{"formula": "NbPtGe", "sg": "#62", "case": "(001)-oriented surface, 11.2 Å slab", "xc": "DFT-HSE06", "work function [eV]": 4.51}
{"formula": "MgAg2Cu", "sg": "#225", "case": "(110)-oriented surface, 6.7 Å slab", "xc": "rev-vdW-DF2", "remark": "doubtful: it includes the strain energy of another functional's geometry", "surface energy [J/m2]": 1.07}
{"formula": "Ba2RuH6", "sg": "#225", "case": "neutral oxygen interstitial, 36-atom cell, chemical potentials of the pure elements", "xc": "BLYP", "formation energy [eV]": -2.67}
{"formula": "ordered Ga0.875Al0.125P", "sg": "#6", "xc": "DFT-r2SCAN", "theoretical widest gap near the Fermi level [eV]": 1.766, "theoretical gap between filled and empty levels [eV]": 1.766}
{"formula": "PdAu8Zn6", "sg": "#148", "xc": "DFT-HSE06", "remark": "doubtful: it includes the strain energy of another functional's geometry", "formation energy [eV/atom]": -0.17}
{"formula": "GdHg", "case": "(110)-oriented film, slab thickness of about 13 Å", "xc": "DFT-HSE06", "density of states within about 0.2 eV of the Fermi level [states/eV per atom]": 0.541, "spin polarisation near the Fermi level [%]": 22.67, "largest spin moment on one atom [μB]": 7.475}
{"formula": "BaSr2SnO", "sg": "#123", "xc": "MACE-MPA-0 (machine-learned potential)", "shear modulus (Hill average) [GPa]": 31.17, "Young's modulus (Hill average) [GPa]": 75.73, "highest zone-centre vibration of the computed cell [cm⁻¹]": 194.6, "energy of mixing from Ba3SnO and Sr3SnO in the Pm-3m structure [meV/atom]": 18.77, "Poisson's ratio (Hill average)": 0.215, "longitudinal speed of sound in a polycrystal [km/s]": 4.137}
{"formula": "YAgSnTe3", "sg": "P21/m", "xc": "PET-OMAD-S (machine-learned potential)", "remark": "without LO-TO splitting", "highest zone-center phonon [cm-1]": 163}
{"formula": "PbCdBr2I2", "sg": "#12", "case": "nanosheet, layer number N = 1", "xc": "DFT (LDA)", "electron affinity [eV]": 4.15}
{"formula": "Rb2BaSn2Se4", "sg": "#12", "xc": "SevenNet-l3i5 (machine-learned potential)", "lowest optical phonon at the zone centre (negative if imaginary) [cm⁻¹]": 15.24}
{"formula": "Mg3RuRh2Sn3", "sg": "#189", "case": "(10-10)-oriented surface, 13.0 Å slab", "xc": "r2SCAN+D3(BJ)-ATM", "density of states within about 0.2 eV of the Fermi level [states/eV per atom]": 0.502}
{"formula": "CdGa5Al5O16", "sg": "#8", "case": "neutral vacancy on the oxygen sublattice (site 8 of 12), supercell size: 27 atoms", "xc": "r2SCAN+D4", "theoretical widest gap near the Fermi level [eV]": 2.942, "theoretical gap between filled and empty levels [eV]": 2.942}
{"formula": "MgAgCl3", "sg": "R-3", "case": "(11-20) surface, 6.5 Å film", "xc": "DFT-HSE06", "surface energy [J/m2]": 0.17}
{"formula": "Mg2CuAl", "case": "(0001)-oriented film, thickness ≈ 13 Å, indices referred to the ordered cell, Zn substituted for the outermost Mg", "xc": "DFT-HSE06", "work function [eV]": 3.91}
{"formula": "CaCuAs", "sg": "P-62m", "case": "(10-10) surface, 11.7 Å film", "xc": "DFT (LDA)", "remark": "doubtful: it includes the strain energy of another functional's geometry", "surface energy [J/m2]": 1.12}
{"formula": "Rb2TeBr6", "sg": "I4/m", "case": "I substituting for Br (1-fold site), 1 in 24", "xc": "DFT-HSE06", "remark": "doubtful: it includes the strain energy of another functional's geometry", "substitution energy [eV]": 0.41}
{"formula": "Hg3SSeTe", "sg": "#44", "case": "phosphorus replacing sulfur, 1 in every 5 substituted", "xc": "r2SCAN+D3(BJ)-ATM", "remark": "doubtful", "net spin moment of the cell [μB]": 0.499, "largest spin moment on one atom [μB]": 0.084}
{"formula": "RaGaAs", "sg": "P3m1", "xc": "PET-MAD-S 1.6 (machine-learned potential)", "remark": "without LO-TO splitting", "highest zone-center phonon [cm-1]": 164}
{"formula": "In2Al2AsSb3", "sg": "#1", "case": "(010)-oriented surface, 6.6 Å slab", "xc": "HSE12s", "theoretical smallest direct gap [eV]": 0.782}
{"formula": "Ca2PdPtO6", "sg": "#149", "xc": "DFT-HSE06", "theoretical band gap [eV]": 3.09}
{"formula": "AgZnGaTe3", "sg": "Cm", "case": "Pb substituting for Ga, 16.7% Pb", "xc": "DFT-r2SCAN", "lattice constant a [Å]": 14.63, "lattice constant b [Å]": 4.425, "lattice constant c [Å]": 6.312, "mean distance from the doped site to its 4 nearest neighbours [Å]": 2.980, "change in volume per atom [%]": 2.385}
{"formula": "Zr2Al2Si2C5", "sg": "R-3m", "case": "B substituting for C (4-fold site), 1 in 15", "xc": "DFT-HSE06", "substitution energy [eV]": 1.65}
{"formula": "TiTa2AlC2", "sg": "#194", "case": "neutral vacancy on the tantalum sublattice, 48-atom cell, chemical potentials of the pure elements", "xc": "GAM", "remark": "doubtful: it includes the strain energy of another functional's geometry", "formation energy [eV]": 5.04}
{"formula": "Zn2SSe", "sg": "Pm", "xc": "TASK", "theoretical widest gap near the Fermi level [eV]": 3.177, "theoretical gap between filled and empty levels [eV]": 3.177}